Computed values

MnFeCoNi [Pmm2], +1.6% biaxial strain in the (001) plane
functional: r2SCAN+rVV10
magnetic moment: 2.09 μB per atom
observed: unstrained MnFeCoNi (fcc, Fm-3m): saturation moment per atom 0.19 μB (as-cast, not at 0 K)

Fe2Co4ZnSi [R-3m]
functional: r2SCAN
magnetic moment: 1.27 μB per atom

Li2FeCl4 [Cmmm]
functional: PBEsol
magnetic moment: 0.57 μB per atom

HfMn9O20 [C2/m]
functional: PBE+U
magnetic moment: 0.91 μB per atom

CoAg2Al [P3m1], P = 15 GPa
functional: PBE
magnetic moment: 0.19 μB per atom

Li4V3GaO8 [C2/m]
functional: r2SCAN
magnetic moment: 0.12 μB per atom

MnNiP [Pnma]
functional: PBE
magnetic moment: 0.73 μB per atom

BaSrRuTiO6 [P4/nmm]
functional: r2SCAN
magnetic moment: 0.20 μB per atom

Hf2Ru3N5 [I4/mmm]
functional: SCAN
magnetic moment: 0.00 μB per atom

IrCo2Ni [P3m1]
functional: r2SCAN
magnetic moment: 1.27 μB per atom

HfVSe4, free-standing 2D crystal, lattice parameters set to HfVS4 values
functional: PBE
magnetic moment: 0.18 μB per atom

Hf9Mo4Fe [P63/mmc]
functional: PBE
magnetic moment: 0.00 μB per atom